Task: estimate the HSE06 result for the chlorine-on-oxygen substitutional defect in amorphous indium-gallium-zinc oxide (In:Ga:Zn molar ratio of 2:1:1) (In–O bond distances of 2.02, 2.06 and 2.12 Å at this oxygen site before the defect is introduced) (remark: a learned potential made the glass; not checked against measurements; one site in one model; one of its charges may have a lower form; the ion has left its site, so it's more like an interstitial near a neutral vacancy).
Answer: (+/−) thermodynamic transition level below the conduction band edge -0.47 eV

Q: What does r²SCAN give for an O atom (bonded to 1 Ga and 3 Zn; 3.98 Å from the defect) at an O vacancy (charge 0; the missing O was bonded to 1 Ga and 2 Zn; nearest metals Ga at 1.5 Å, Zn at 1.8 Å, Zn at 2.1 Å, Ga at 2.8 Å and Ga at 3.3 Å) in amorphous gallium-zinc oxide (1:1 Ga:Zn) (remark: such values missed their lab check; a learned potential made the glass)?
A: The C_Q(¹⁷O) is 2.29 MHz and the electric field gradient asymmetry parameter is 0.60.

Task: estimate the HSE06 result for Mo on Ga's site in zinc-blende GaAs (F-43m) (in its lowest form at each charge) (remark: the spin is unsure).
Answer: (0/-1) charge transition level above the VBM at -1.5% hydrostatic volume change 1.238 eV, (0/-1) transition level above the valence band maximum under -2% biaxial (001) in-plane strain, for the lowest-energy orientation 1.186 eV and ε(0/-1) − E_VBM for the lowest-energy orientation under [110] uniaxial stress at -1% strain 1.188 eV

Task: estimate the LDA result for polar orthorhombic (Pca21) HfO2 with Ti on 6.25% of the cation sites ((001) film, 0% biaxial strain, Hf30Ti2O64 SQS cell, homogeneous polarization switching via Pbcm with O crossing the cation planes) (remark: the same calculation in r2SCAN+rVV10 missed its lab check; real films switch at far lower fields).
Answer: forward-switching intrinsic Ec, from the steepest gradient of the energy–polarization path 18.3 MV/cm and intrinsic coercive field from max. dE/dP along the path, backward switching 18.3 MV/cm

Q: What does rev-vdW-DF2 with HSE06 band edges give for Re incorporated on the Al sublattice in magnesium aluminum oxide spinel (Fd-3m) (using elemental reference phases for the atomic chemical potentials) (remark: not checked against measurements)?
A: The defect formation energy E^f for a mid-gap Fermi level is 6.53 eV and the q minimizing the formation energy E_f(q) at EF = Eg/2 above the VBM is 1 e.

Task: estimate the r2SCAN on HSE06 geometries result for Zr incorporated on the Al sublattice neighboring Zn incorporated on the Al sublattice in aluminum nitride (charge -1, spin 1/2, about Cs symmetry, nucleus: Al with 4 N at 1.82 to 1.90 Å, 3.14 Å from the atom with the most spin, mean of 2 alike) (remark: the isotropic part lacks core polarization).
Answer: a_iso(²⁷Al) 5.62 MHz and b(²⁷Al) = (A∥ − A_iso)/2 0.94 MHz

Task: estimate the r²SCAN result for C interstitial at the coincidence-site interface between θ-CuAl2(001) (Al-terminated) and WC-type TaN(0001) (N-terminated) (interfacial solute density of one atom per 1.08 nm², 3:15 surface cells in coincidence at 15°, TaN side strained by 0.1% and -3.7%) (remark: this method missed its lab check; an idealized interface, with no sites tried inside the TaN; the fracture surfaces are metastable; the conductor would break within itself first).
Answer: solute-induced change in the work of separation per solute atom in the Rice-Wang model, solute on the TaN side after fracture (negative = embrittling) 0.20 eV and areal change in work of separation caused by the solute (negative if embrittling), solute on the TaN fracture surface 0.03 J/m2

Q: What does r²SCAN give for the 6 Zn atoms in amorphous In-Ga-Zn oxide (In:Ga:Zn = 10:1:1) (defect-free, quenched sample 6) (remark: not checked against measurements; a learned potential made the glass)?
A: The initial-state Zn 1s core-level shift (CLS) from the mean binding energy of all Zn sites, averaged over the 4 with 4 O nearest neighbours is -0.01 eV.

Q: What does r2SCAN on r2SCAN+rVV10 geometries give for an isolated slab with 6 metal-atom layers built from bulk non-polar Pbcn Hf0.5Zr0.5O2 in the (100) orientation (clean film at a biaxial strain of -3%, Hf planes alternating with Zr planes, indexed to a 4.9 × 5.7 × 5.2 Å bulk cell) (remark: not checked against measurements; it may have no barrier to the lower form; only metastable)?
A: The γ_surf (mean of both faces, relative to the equally strained crystal) is 2.08 J/m2, the energy with respect to strain-free monoclinic bulk (P21/c) is 751.5 meV per cation and the absolute vacuum-level difference between the two surfaces is 0.27 eV.

Q: What does PBEsol on r2SCAN geometries give for Rh migration by the vacancy mechanism in V2AlC (P63/mmc) (on Al's site, paired with a vacancy of Al) (remark: not checked against measurements; activation energies built on it missed their lab check)?
A: The migration energy in the (001) plane is 1.01 eV and the highest saddle-point energy for solute jumps, relative to the most stable solute–vacancy pair is 1.01 eV.

Q: What does PBEsol (partly with r2SCAN force constants) + T-matrix and Boltzmann transport give for Cl incorporated on the P sublattice in indium(III) phosphide (uncharged, Cl shifted off its lattice site, akin to an interstitial next to a vacancy, 1E20 defects per cm³) (remark: the same calculation in r2SCAN missed its lab check; rough, as an atom is too loosely held to be harmonic)?
A: The lattice thermal conductivity κL at 300 K in the mass-only approximation for defect scattering is 50.9 W/(m K) and the phonon thermal conductivity at 300 K with defect-induced force-constant changes but no mass difference is 11.7 W/(m K).

Task: estimate the DD-PBE0 on HSE06 geometries result for Si incorporated on the Zr sublattice neighboring C incorporated on the O sublattice in baddeleyite (zirconium dioxide) (charge +3, spin 1/2, on the O site with 3 Zr at a mean 2.09 Å, about C1 symmetry, nucleus: Zr with 7 O at 2.05 to 2.46 Å, 3.21 Å from the atom with the most spin) (remark: the isotropic part lacks core polarization).
Answer: ⁹¹Zr anisotropic hyperfine coupling constant b (A∥ = a + 2b) -2.82 MHz

Q: What does PBEsol ΔSCF on r2SCAN+rVV10 geometries give for a Si atom (bonded to 2 H and 2 N, and to O of the surface) of intact adsorbed SiH2(NEt2)2 on hydroxylated m-HfO2(-111) with terminal and bridging OH coverages of 2.3 and 2.3 nm⁻² (areal coverage of 0.57 per square nanometer) (remark: not checked against measurements)?
A: The Si 2p3/2 BE shift relative to Si with 2 H and 2 N neighbors in free SiH2(NEt2)2 molecules is -0.45 eV.

Q: What does r2SCAN+rVV10 give for one C atom on free-standing pristine monolayer 1H-MoS2 (where it lands)?
A: The total spin magnetic moment is 2 μ_B.

Q: What does r²SCAN give for an O atom (bonded to 1 In and 2 Ga; 3.03 Å from the defect) at an O vacancy (charge 0; the missing O was bonded to 1 Ga and 2 Zn; nearest metals Zn at 1.5 Å, Ga at 1.7 Å, Zn at 1.9 Å, Ga at 3.2 Å and In at 3.6 Å) in amorphous In-Ga-Zn oxide (In:Ga:Zn = 1:4:1) (remark: not checked against measurements; a learned potential made the glass; includes a lasting rearrangement of the glass; with the core hole its sign may differ)?
A: The ΔEB(O 1s, initial state) with respect to the pristine-film O average is 0.10 eV and the change in the atom's initial-state O 1s binding energy on introducing the defect is 0.00 eV.

Task: estimate the r2SCAN+rVV10 result for the etch step (*O)2Si(OH)2 + H2O(g) → (*O)Si(OH)3 + *OH (H2O breaking the Si-O back bond; once the site has reacted with 1 H2O) on amorphous Si2N2O with 1.7 × 10¹⁴ NH2/cm², 3.4 × 10¹⁴ OH/cm² and 3.4 × 10¹⁴ NH/cm² (at the Si atom initially coordinated to four O atoms at 1.60, 1.63, 1.63 and 1.63 Å, breaking the 1.60 Å bond, 1.18 nm² supercell) (remark: not checked against measurements; its edge-sharing tetrahedra may be unusually reactive; one patch of a glass that a learned potential made; one site of one small amorphous model; the surface is metastable, as it has a lower form).
Answer: reaction energy from separated reactants to product -0.74 eV

Q: What does HSE06 on r2SCAN geometries give for an H atom (of a hydroxyl; nearest O at 1.017 and 1.50 Å; its O has Zn at 2.02 Å (which has 4 O), Zn at 2.06 Å (4 O), Zn at 2.07 Å (2 O)) at interstitial H (charge -1; as a hydroxyl; nearest metals Zn at 2.5 Å, Zn at 2.5 Å, Zn at 2.6 Å, Zn at 2.6 Å and Zn at 2.9 Å) in amorphous gallium-zinc oxide (1:5 Ga:Zn) (remark: such values missed their lab check, which had only other elements; a learned potential made the glass; it may ionize in a larger cell; metals trap two of the electrons, and in HSE06 such forms are almost never as stable as charge +1; includes a lasting rearrangement of the glass)?
A: The ²H quadrupolar coupling constant (C_Q) is 0.155 MHz and the electric field gradient asymmetry parameter is 0.05.

Q: What does rev-vdW-DF2 give for the reaction N2H4* → 2 NH2* on Ru(0001) precovered with 3.1 Me-amd per nm² (1.59 nm² cell, Me-amd: N,N'-dimethylacetamidinate) (remark: this method missed its lab check on clean surfaces' barriers; the clean surface's cell may differ in width)?
A: The ΔEa,app (covered − clean), with gas-phase reference states is 1.23 eV.

Q: What does B2GP-PLYP-D3(BJ)//ωB97X-D3(BJ) give for the gas-phase ion-pair formation e⁻ + GaMe2(iPr-amd) → GaMe2⁺ + iPr-amd⁻ + e⁻ (iPr-amd: N,N'-diisopropylacetamidinato) (remark: not checked against measurements)?
A: The reaction threshold energy from thermochemistry at 0 K is 8.38 eV.

Task: estimate the r²SCAN result for a Zn atom (bonded to 4 O; to 5 O without the defect; 2.95 Å from the defect) at interstitial H (charge -1; as H on metal; nearest metals Zn at 1.7 Å, In at 1.9 Å, In at 2.8 Å, Zn at 2.8 Å and Zn at 2.9 Å) in amorphous indium-zinc oxide (1:5 In:Zn) (remark: not checked against measurements; a learned potential made the glass; usually not the lowest form at this charge; without the cell's charged background, about 0.2 eV higher per unit of positive charge; with the core hole its sign may differ).
Answer: ΔEB(Zn 1s, initial state) with respect to the pristine-film Zn average -0.54 eV and change in the atom's initial-state Zn 1s binding energy on introducing the defect -0.06 eV

Task: estimate the r2SCAN+rVV10 result for the etch step SF4(g) → F (on 1 Ge) + SF3 (on 1 O) (SF4 breaking its S-F bond) on bare rutile GeO2(110) (1.07 nm² cell) (remark: not checked against measurements; no saddle was found; sensitive to the slab's thickness).
Answer: E_act (measured from the beginning of the reaction pathway) 0.00 eV

Task: estimate the HSE06 ΔSCF on r2SCAN+rVV10 geometries result for a surface Si atom (bonded to 3 Si, and to V of the adsorbate; level with the adsorbate-free surface's top heavy atom) beside the adsorbed product of the step Si-H* + VO(OiPr)3 → Si-VO(OiPr)2* + iPrOH on H/Si(100)-(2×1) (1 ML, one H per dimer atom) (areal coverage of 0.85 per square nanometer) (remark: its lab check passed, but had no case like this; the product may have lower forms).
Answer: Si 2p3/2 core-level binding energy (CLBE, from the surface's pre-adsorption vacuum level, aligned to one measured peak) 103.82 eV and Si 2p3/2 core-level shift with respect to the substrate line -0.09 eV

Task: estimate the ωB97X-D3(BJ) result for the transition state of the gas-phase ligand exchange Ni(CH2CHCH2)Cp + SiF4 → NiCpF + SiF3CH2CHCH2 (triplet pathway, step 1 of 2).
Answer: imaginary frequency magnitude 177 1/cm, net Hirshfeld charge on the first reactant moiety 0.16 e and net spin population on the first reactant fragment 1.96

Q: What does r²SCAN give for oxygen vacancy (V_O) close to the interface between amorphous ZrO2 and amorphous SiO2 (interface 2, depth 3.0 Å into a-ZrO2, 4 zirconium neighbors) (remark: one site in one model; the glass itself may hold the carrier; a lower structure may be missing; the same calculation in HSE06 missed its lab check)?
A: The thermodynamic transition level ε(+2/0) relative to the valence band maximum of amorphous ZrO2 is 3.94 eV.